DFT results

Q: What does r²SCAN+rVV10 give for a single W adatom on Cu(111) with Ni in a quarter of its top layer (remark: this method missed its lab check on metal adatoms; the added element's arrangement is assumed)?
A: The adsorption energy relative to the free atom (negative = bound) is -3.823 eV.